Calculated properties

Calculations on ring-closed C(CH(CH3)2)CH2CH2CH(CH3)CH2CH2 adsorbed on ruthenium (10-15) with r2SCAN+rVV10//rev-vdW-DF2 (remark: the same calculation in rev-vdW-DF2 missed its lab check) yield a formation energy ΔE_f with respect to gaseous CH4 and H2 of 5.94 eV.